PET-OMAD-S (machine-learned potential) run on monoclinic Au3In2Ni4 (C2/m, no. 12), (001) plane strained biaxially by -1% finished: volume = 14 Å^3/atom
r2SCAN+D3(BJ) run on triclinic C6H4BrPO2 (P1, no. 1), 2 GPa finished: effective mass of electrons = 1.27 m0
mBEEF run on HfNbN (P4/nmm) finished: DOS within ~0.2 eV of E_F = 0.466 states/eV per atom
PBEsol run on hexagonal CeNiSi (P63/mmc, no. 194) finished: formation enthalpy = -0.7 eV atom⁻¹
MACE-MPA-0 (machine-learned potential) run on rhombohedral GaPd2RhSc4 (R-3m, no. 166) finished: formation enthalpy = -0.9 eV atom⁻¹
r2SCAN run on triclinic As2Cd2PPb2Sb (P1, no. 1) finished: formation enthalpy = 0.0 eV atom⁻¹
TASK run on Tl2LiAlH6 (Fm-3m) finished: effective mass of electrons = 0.29 m0
rigid-ion Morse (force field) run on Mg6SnO8 (Fm-3m), +1.5% biaxial strain in the (001) plane finished: volume = 11 Å^3/atom
r2SCANh run on monoclinic HfS3SeTi (Cm, no. 8), strained +5.4% in shear between [001] and [010] finished: calculated band gap E_g = 0.8 eV
Stillinger-Weber (force field) run on trigonal Cd2Hg6S5Te3 (P3m1, no. 156) finished: bulk elastic modulus = 53 GPa
PBEsol run on trigonal Au2InNiPd (P3m1, no. 156) finished: mass density = 12.91 g/cm³, mean nearest-neighbor separation = 2.635 Å, cell parameter a = 4.221 Å, c lattice constant = 5.619 Å, ⟨d_NN⟩ (Ni site, 6-fold coordination) = 2.554 Å
HSE06 run on tetragonal CoIr2Pt (P4mm, no. 99), up-up-down-down spin configuration finished: magnetization M = 0.0 μ_B/atom
r2SCAN+rVV10 run on monoclinic AlB2N3 (C2/m, no. 12), 1.5 GPa finished: longest N–X distance (X = first-shell neighbor) = 1.513 Å, volumetric change = -3.597 %
LDA run on monoclinic CoS3Sb (C2/m, no. 12) finished: lowest optical-branch frequency at the BZ center (negative for an imaginary mode) = 74.59 1/cm
HSE06 run on Ag2ZnSnS4 (I-42m) finished: calculated band gap E_g = 1.4 eV
vdW-DF-C09 run on epsilon-Ag3Sn (Pmmn), +2% biaxial strain in the (100) plane, other dimensions held finished: DOS within ~0.2 eV of E_F = 0.293 states/eV per atom
HSE06 run on monoclinic La2O6ScY (P21/c, no. 14), (001) plane strained biaxially by +1.6% finished: calculated band gap E_g = 6.0 eV
PBEsol run on LaMoN3 (P21/m), +1% biaxial strain in the (001) plane finished: effective mass of electrons = 0.97 m0
WC run on antiperovskite CuFe3N finished: DOS within ~0.2 eV of E_F = 1.185 states/eV per atom, spin polarization around the Fermi energy = -45.89 %, largest atomic spin magnetic moment = 2.199 μB
LDA run on tetragonal Al3Co2Cu (P4/mmm, no. 123), under biaxial strain of +1.5% in the (100) plane, other dimensions fixed finished: DOS within ~0.2 eV of E_F = 0.434 states/eV per atom, E_strained − E_unstrained = 6.272 meV/atom, mean in-plane stress σ_∥ (positive = tensile) = 5.582 GPa
BEEF-vdW run on trigonal F6PdRu (P-3, no. 147) finished: DOS within ~0.4 eV of E_F = 0.510 states/eV per atom, spin polarization around the Fermi energy = -47.25 %, largest atomic spin magnetic moment = 1.022 μB
HSE06+D3 run on monoclinic CCuNO (P21/m, no. 11), (001) plane strained biaxially by -1.5% finished: calculated band gap E_g = 4.4 eV
r2SCAN+D3(BJ) run on triclinic C7H10O5 (P1, no. 1) finished: calculated band gap E_g = 5.3 eV
PBEsol run on trigonal AgCl6RbRu (P312, no. 149) finished: largest atomic spin magnetic moment = 1.196 μB